Calculated properties

Task: estimate the harmonic transition-state theory on rev-vdW-DF2 result for the reaction Ir(MeCp)(chd)* → Ir(cyclo[CH2CHCHCHCHCH])(MeCp)* + H* on Ir(111) (chd: 1,3-cyclohexadiene) (remark: this method missed its lab check on barriers; an adsorbate's ring lies on the surface, and has nearly left its metal).
Answer: log10 of the reverse reaction rate per site in s⁻¹ at unit coverages and 300 °C -14.4

Q: What does r2SCAN give for an O atom (bonded to 2 In and 2 Ga; 2.83 Å from the defect) at an O vacancy (charge 0; the missing O was bonded to 1 In and 2 Ga; nearest metals In at 1.4 Å, Ga at 1.5 Å, Ga at 2.5 Å, In at 3.4 Å and Ga at 3.6 Å) in amorphous indium-gallium oxide (1:5 In:Ga) (remark: not checked against measurements; a learned potential made the glass; with the core hole its sign may differ)?
A: The O 1s binding energy shift without final-state effects, relative to the O average in the defect-free film is 0.68 eV and the defect-induced initial-state shift in the O 1s binding energy of the same atom is -0.21 eV.

Q: What does ωB97X-D3(BJ) give for the addition MoOCl4(g) + HCOOH(g) → Mo(HCOO)(OH)Cl4(g)?
A: The Δ‡S at 298 K and 1 bar (singlet PES, referenced to separated reactants) is -165.6 J/(mol K) and the zero-point energy correction to the activation enthalpy from separated reactants (singlet pathway) is -1.3 kJ/mol.

Q: What does G0W0@ωB97X-D3(BJ)//ωB97X-D3(BJ) give for gaseous Ir(C5Me5)(C2H4)2 (name: bis(ethylene)(pentamethylcyclopentadienyl)iridium) (remark: not checked against measurements)?
A: The BE of occupied level 13 (levels counted from the highest, degeneracies grouped) is 13.4 eV, the BE of occupied level 14 (levels counted from the highest, degeneracies grouped) is 14.0 eV, the BE of occupied level 15 (levels counted from the highest, degeneracies grouped) is 14.6 eV, the BE of occupied level 16 (levels counted from the highest, degeneracies grouped) is 14.8 eV, the BE of occupied level 17 (levels counted from the highest, degeneracies grouped) is 15.0 eV and the BE of occupied level 18 (levels counted from the highest, degeneracies grouped) is 15.7 eV.

Q: What does r²SCAN on HSE06 geometries give for Si on C's site next to interstitial F in 4H-SiC (space group P63mc) (4H polytype, charge 0, spin 1/2, on the hexagonal site of C, about Cs symmetry, nucleus: Si with 3 C at 1.84 to 1.91 Å, 1 F at 2.07 Å and 1 Si at 2.22 Å, 2.22 Å from the atom with the most spin) (remark: this charge is never the stable one; the isotropic part lacks core polarization)?
A: The ²⁹Si isotropic hyperfine coupling constant is -48.2 MHz and the A_dip(²⁹Si) (A∥ = A_iso + 2A_dip) is -13.5 MHz.

Task: estimate the r2SCAN result for F-43m BAs containing 5.7×10²⁰ cm⁻³ of Si_As defects (1.56% of As sites) (neutral dopants arranged periodically, fixed undoped r2SCAN cell, without spin-orbit interaction) (remark: not checked against measurements).
Answer: hole Fermi energy measured down from the top of the valence band 0.246 eV and conduction band edge energy measured from the Fermi level 1.572 eV

Task: estimate the HSE06 ΔSCF on r²SCAN+rVV10 geometries result for an N atom (in C5H14NOSn; bonded to 2 C and Sn, and to Zn of the surface) of the adsorbed product of the step O-Sn(iPr)(NMe2)2* + H2O → O-Sn(iPr)(NMe2)(OH)* + HNMe2 (earlier: Sn(iPr)(NMe2)3 binds at O-H and loses NMe2 as HNMe2) on ZnO(0001) (wurtzite, hydroxylated, 5.6 bridging OH/nm²) (coverage 0.92 × 10¹⁴ cm⁻²) (remark: not checked against measurements; the slab has an unscreened polarization field; the product may have lower forms).
Answer: core-level N 1s binding-energy shift (relative to N bonded to 2 C and Sn in gaseous Sn(iPr)(NMe2)3) -1.74 eV

Q: What does r2SCAN give for an In atom (bonded to 6 O; 2.63 Å from the defect) at interstitial H (charge +1; as a hydroxyl; nearest metals In at 2.6 Å, In at 2.6 Å, In at 2.6 Å, In at 2.7 Å and In at 2.8 Å) in glassy In2O3 (remark: not checked against measurements; a learned potential made the glass; without the cell's charged background, about 0.2 eV higher per unit of positive charge; with the core hole its sign may differ)?
A: The In 1s binding energy shift without final-state effects, relative to the In average in the defect-free film is 0.09 eV and the defect-induced initial-state shift in the In 1s binding energy of the same atom is 0.11 eV.

Q: What does ωB97M-V/C-PCM//B3LYP-D4 give for water-induced Si–H scission in the Si model cluster SiH(SiH3)F-H under aqueous conditions (3 additional explicit water molecules, pure water, associative mechanism) (remark: this method missed its lab check)?
A: The largest free energy barrier at 25 °C measured from the reactants or any preceding minimum is 78.7 kJ/mol and the log10(k_Eyring/s⁻¹) per bond at 25 °C in pure water is -1.0.

Task: estimate the ωB97M-V/SMD//B3LYP-D4 result for the wet chemical oxidation of the In-As bond in InAs (cluster model In(OH)2(H2O)-AsH2) by aqueous H2O2 (extra explicit H2O: 3, etchant: 1 mol/L, reaction type: multistep oxidation) (remark: this method missed its lab check; probably too high, as this functional overestimates saddles with a long O-O bond; the metal has fewer neighbors than in many solids, so may react far more easily than its film; the metal may hold too few waters; ωB97M-V's barriers on metals are below measured ones).
Answer: common logarithm of the transition-state theory (TST) rate per bond per second in 1 molar etchant at 25 °C -7.6

Task: estimate the r2SCAN result for Si dangling bond back-bonded to one Ge, one O and one Si near the interface of HfO2/SiO2 on Si0.75Ge0.25(001) pseudomorphically strained to Si (0.6 Å into the Si0.75Ge0.25 from interface 1, the upper (001) face of Si0.75Ge0.25 against SiO2, total charge -1, reaction: Si-H → bare Si + H in a nearby bond) (remark: one path at one site in one model; the bonds that change differ from those named; the same calculation in HSE06 missed its lab check).
Answer: ETS − EFS 0.50 eV

Q: What does HSE06//r²SCAN+rVV10 give for initially bare Si(111), with adatoms and rest atoms (2×2), after adsorbing 0.7 HF per nm² (1.53 nm² cell) (remark: a rebuilt layer, which a real surface needn't reach; r2SCAN+rVV10 missed its lab check on level shifts)?
A: The E_VBM − E_vac for the upper half of the slab is -4.90 eV and the lowest unoccupied eigenvalue of the upper half of the slab, aligned to the vacuum level is -4.36 eV.

Task: estimate the TASK result for a near-interface Si vacancy in HfO2/Si(001) (0.3 Å into the Si from interface 2, the lower (001) face of Si against HfO2, at a site bonded to 2 O + 2 Si) (remark: one site in one model; the defect moves or rebonds away from this site; includes a wider rearrangement of the stack; the same calculation in HSE06 missed its lab check).
Answer: effective electron correlation energy, U_eff, of the defect in charge state +1 -2.62 eV and effective electron correlation energy, U_eff, of the defect in charge state 0 2.34 eV

Task: estimate the rev-vdW-DF2//r²SCAN+rVV10 result for the reaction O-AlMe(OiPr)* + H2O → O-Al(OH)(OiPr)* + CH4 (co-reactant's ligand exchange; following O-H* + AlMe2(OiPr) → O-AlMe(OiPr)* + CH4; the grafted Al is bonded to one O and one OH of the surface) on α-phase Al2O3(0001) surface after hydroxylation, with an areal density of bridging OH of 15.3 nm⁻² (lateral cell area of 1.37 nm²) (remark: not checked against measurements).
Answer: reaction energy from separated reactants to separated products, best site found -1.66 eV

Task: estimate the HSE06 on r²SCAN geometries result for a Ga atom (bonded to 5 O; 3.89 Å from the defect) at interstitial H (charge +1; as a hydroxyl; nearest metals Ga at 2.4 Å, Ga at 2.6 Å, In at 2.7 Å, Ga at 2.8 Å and Ga at 3.0 Å) in amorphous In-Ga-Zn oxide (In:Ga:Zn = 2:3:1) (remark: such values missed their lab check; a learned potential made the glass).
Answer: C_Q (e²qQ/h) of ⁷¹Ga 11.7 MHz

Q: What does ωB97X-D3(BJ) give for Al(CH3CH(CH3)O)(CH3O)(CH3) + CH3OH → Al(CH3CH(CH3)O)(CH3O)2 + CH4 (gas phase)?
A: The length of the new aluminum–oxygen bond in the first reaction product is 1.69 Å, the Al-O Mayer BO (bond formed, product 1) is 1.18, the net atomic charge of Al in the first product by Hirshfeld partitioning is 0.69 e, the d(H–C) of the new bond in the second product is 1.10 Å and the MBO(H–C) for the new bond in the second product is 1.00.